We ran optB88-vdW//rev-vdW-DF2 on the reaction Ru(CH2CHCHCH2)(CO)3* → Ru(CO)3* + CH2CHCHCH2* on Ru(0001) precovered with 10.1 O per nm² (1.59 nm² cell) (remark: the same calculation in rev-vdW-DF2 missed its lab check on clean surfaces' barriers; the barrier may be too high, as the path starts above the reactants' lowest state; only an estimate, as no saddle converged) and found that its energy of the transition state relative to the gas-phase reactant is -1.00 eV and its energy of the transition state less that on the clean surface, both relative to the gas is 2.72 eV.